compound  symmetry  system  method  remark  result
Bi₂Sc₆SbS₃  C2/m  -  GGA-PBEsol  -  DOS near E_F (about ±0.4 eV) 0.537 states/eV per atom
TiHfGe  Ima2  -  optB88-vdW  -  DOS near E_F (about ±0.4 eV) 0.589 states/eV per atom; maximum phonon frequency at Γ (simulation cell) 280.2 cm⁻¹
Al₂Pd  Fm3̄m  -  r²SCAN  -  DOS near E_F (about ±0.4 eV) 0.389 states/eV per atom
WLuO₄  P2/c  at 15 GPa  HSEsol  doubtful: the run may have ended in a false, metastable or unconverged electronic or spin state  DOS near E_F (about ±0.4 eV) 0.218 states/eV per atom
WTaSe₃Te  Pm  -  BEEF-vdW  -  DOS near E_F (about ±0.4 eV) 0.481 states/eV per atom
Ta₂CO  P4/mmm  -  M06-SX  -  DOS near E_F (about ±0.4 eV) 0.306 states/eV per atom
InNi  P6₃/mmc  -  BEEF-vdW  -  DOS near E_F (about ±0.4 eV) 0.611 states/eV per atom
orthorhombic platinum silicide  Pnma  -  r2SCAN+SOC  -  DOS near E_F (about ±0.4 eV) 0.234 states/eV per atom
MoW  P2₁/m  -  r²SCAN  -  DOS near E_F (about ±0.4 eV) 0.515 states/eV per atom
ZnRu₃Ge₂  P4/mmm  -  r²SCAN  -  DOS near E_F (about ±0.4 eV) 0.626 states/eV per atom; maximum phonon frequency at Γ (simulation cell) 259.5 cm⁻¹
Zr₃C₂Si  P6₃/mmc  -  GGA-PBEsol  -  DOS near E_F (about ±0.4 eV) 0.277 states/eV per atom; G_H 125.4 GPa; VRH Young's modulus 305.0 GPa; c11 336.6 GPa; c12 94.45 GPa; c13 108.2 GPa
Sr₂GeTe₅  Cm  -  HSE  -  DOS near E_F (about ±0.4 eV) 0.106 states/eV per atom
Nb₂CuS₅O  P1  -  r²SCAN  -  DOS near E_F (about ±0.4 eV) 0.254 states/eV per atom; maximum phonon frequency at Γ (simulation cell) 664.6 cm⁻¹; excess enthalpy over a mechanical mixture of P1̄ CuNb₂O₆ and P1̄ CuNb₂S₆ 33.08 meV/atom
WNi₃B₄  Cm  -  r²SCAN  -  DOS near E_F (about ±0.4 eV) 0.397 states/eV per atom; maximum phonon frequency at Γ (simulation cell) 776.1 cm⁻¹; excess enthalpy over a mechanical mixture of Cmcm WB and Cmcm NiB 98.81 meV/atom
Ga₆PtNiCo₄  I4/mmm  at 5 GPa  HSE  -  DOS near E_F (about ±0.4 eV) 0.200 states/eV per atom
Si₄GeC₃  P4̄3m  -  r²SCAN  -  DOS near E_F (about ±0.4 eV) 0.144 states/eV per atom; excess enthalpy over a mechanical mixture of F4̄3m SiC and F4̄3m SiGe 424.7 meV/atom